Calculations on lead at the silicon position (Pb_Si) in low quartz (SiO2) (charge +1, spin 1/2, about C1 symmetry, nucleus: Si with 4 O at 1.60 to 1.64 Å, 3.35 Å from the atom with the most spin) with DD-PBE0 on HSE06 geometries (remark: HSE06, which gave the structure, may spread the hole too far; the isotropic part lacks core polarization) yield an isotropic ²⁹Si hyperfine parameter A_iso of 1.91 MHz and a ²⁹Si anisotropic HFCC A_aniso (A∥ = A_iso + 2A_aniso) of -0.43 MHz.